optB88-vdW gives BaRuAs2 (R-3m) an enthalpy of formation of -0.57 eV atom⁻¹.
r2SCAN+SOC predicts that Ti4ScHf3Sb4 (I4mm) has an enthalpy of formation of -0.65 eV atom⁻¹.
r2SCAN predicts that Zn2As3Br (C2/c) has an enthalpy of formation of -0.43 eV atom⁻¹.
r2SCAN+rVV10 gives Rb2CaThTe4 (P2/m) an enthalpy of formation of -1.58 eV atom⁻¹.
r2SCAN gives SnBePAs (Cc) an enthalpy of formation of -0.28 eV atom⁻¹.
PBEsol predicts that ordered In0.5Al0.25Ga0.25Se (P1) has an enthalpy of formation of -0.51 eV atom⁻¹.
r2SCAN gives ordered Sr0.5Ca1.5AuSb (P-4m2) an enthalpy of formation of -1.03 eV atom⁻¹.
N12 predicts that PtLaSb (P63mc) has an enthalpy of formation of -1.20 eV atom⁻¹.
r2SCAN+rVV10 predicts that SnVS3Te (P3m1) has an enthalpy of formation of -0.58 eV atom⁻¹.
LDA gives Y2Au2Ga (Cmmm) an enthalpy of formation of -0.80 eV atom⁻¹.
LDA predicts that AlAgSiO4 (I-4) has an enthalpy of formation of -2.60 eV atom⁻¹.
vdW-DF-C09 gives TaVPd2Al2 (P-4m2) an enthalpy of formation of -0.14 eV atom⁻¹.
LDA predicts that half-Heusler MgPtSb (F-43m) has an enthalpy of formation of -0.63 eV atom⁻¹.
r2SCAN+D3(BJ)-ATM predicts that Be3Cd3S2Se4 (P3m1) has an enthalpy of formation of -0.77 eV atom⁻¹.
LAK predicts that RaS2 (C2/c) (remark: doubtful: it includes the strain energy of another functional's geometry) has an enthalpy of formation of -1.63 eV atom⁻¹.
HSE06 predicts that ordered W1.5Mo0.5CSi (P3m1) (remark: doubtful: it includes the strain energy of another functional's geometry) has an enthalpy of formation of 0.06 eV atom⁻¹.